{"formula": "Ga-Zn-O in the amorphous phase (Ga:Zn at. ratio 2:1)", "case": "pristine structure from quench run 4", "xc": "r2SCAN ΔSCF", "remark": "such values missed their lab check; a learned potential made the glass", "change in the mean core-level separation E_b(O 1s) − E_b(Ga 2p) compared with the β-Ga2O3 crystal [eV]": -0.06, "shift in mean XPS binding energy difference (O 1s − Zn 2p), referenced to crystalline ZnO [eV]": -0.13}